DFT results

Crystal	Space group	System	Theory	Remark	Energy of formation [eV]
MgRh2In	P4/mmm, #123	neutral In antisite on the Mg site (In_Mg), 32-atom supercell, elemental reference states	hybrid DFT (HSE06)	doubtful: it includes the strain energy of another functional's geometry	-0.09
MoSi2O6	C2/c	neutral Si-on-Mo antisite, 36-atom cell, from the pure elements	DFT-PBEsol	-	-2.02
MgZrAu6	C2/m	neutral Au-on-Zr antisite, 32-atom cell, from the pure elements	TM	doubtful: it includes the strain energy of another functional's geometry	2.11
Ti2TaFe	P4/mmm, #123	neutral Ti antisite on the Ta site (Ti_Ta), 32-atom supercell, elemental reference states	r2SCAN+rVV10	-	-0.06
Au2In2BiSb	P-4m2, #115	neutral vacancy on the In sublattice (V_In) (site 2 of 2), 24-atom supercell, elemental reference states	DFT-PBEsol	-	1.08
MnGa2S3Te	P1, #1	neutral Ga antisite on the Te site (Ga_Te), 35-atom supercell, elemental reference states	DFT-PBEsol	-	1.63
Ti2WAl	Fm-3m	neutral W vacancy, 32-atom cell, from the pure elements	hybrid DFT (HSE06)	doubtful: it includes the strain energy of another functional's geometry	1.08
Mg3Y2Si3N8	Pm, #6	neutral H interstitial defect (H_i), 32-atom supercell, elemental reference states	DFT (r2SCAN)	-	0.73